Task: estimate the DD-PBE0 on HSE06 geometries result for a substitutional Co impurity in Ge (at the measured lattice, charge -1, spin 1, about C3v symmetry, nucleus: Ge with 4 Ge at 2.44 to 2.45 Å, 6.18 Å from the atom with the most spin, mean of 6 alike) (remark: a mean over unlike nuclei or directions; sensitive to the k-mesh).
Answer: net unpaired spin inside the atomic Voronoi polyhedron 0.015 electrons

Q: What does r2SCAN+rVV10 give for Hf$_{0.5}$Zr$_{0.5}$O$_2$:N in the monoclinic P21/c phase, N on 3.12% of the anion sublattice, compensating V_O on 1.56% of sites (in-plane cell vectors of the polar phase's (111) plane scaled by -2% biaxial strain, own orientation of lowest energy, one special quasi-random Hf$_{16}$Zr$_{16}$O$_{61}$N$_2$ cell) (remark: not checked against measurements; the monoclinic phase is strongly distorted)?
A: The mean strain-clamped static permittivity, electronic plus ionic is 21.5, the ε$_{zz}$(0) at fixed strain, z along the film normal, long axis ≈55° and twofold axis ≈55° from z, z within its acute angle is 20.5, the average ion-clamped dielectric constant ε$_∞$ is 4.81, the minimum principal static dielectric constant (clamped, constant strain) is 16.5, the middle eigenvalue of the static dielectric tensor at fixed strain is 21.3 and the maximum principal value of the clamped static dielectric tensor (constant strain) is 26.7.